Formula & Space group & Functional & Formation energy per atom [eV per atom] \\
\hline
Mn$_{5}$Ni & P6$_{3}$/mmc & MACE-MPA-0 (machine-learned potential) & 0.03 \\
Pd$_{2}$AgAuZn & Cmcm & DFT-PBEsol & -0.31 \\